DFT results

| crystal | symmetry | system | theory | remark | result |
|---|---|---|---|---|---|
| monoclinic CaPbSr2Te4 | #10 | +0.5% strain applied along the [001] axis | BEEF-vdW | without LO-TO splitting | highest zone-center phonon 164 cm⁻¹ |
| orthorhombic ordered Sr0.5Ca0.5RhSn | #74 | - | PBEsol | - | bulk modulus 56 GPa |
| orthorhombic ordered Hf0.5Zr0.5Ni2Cu3 | #71 | - | vdW-DF2 | - | volume 14 Å³ per atom |
| α-Pt2Si | - | - | r2SCAN+rVV10 | - | density of states within about 0.2 eV of the Fermi level 0.239 states/eV per atom; mean Fermi velocity 11.01 10⁵ m/s |